First-principles data

Compound, Space group, System, Functional, Substitution energy [eV]
K2H2VOF5, C2/c, "substitutional Ti impurity at the vanadium site, 1 in 4", DFT (PBEsol), -1.95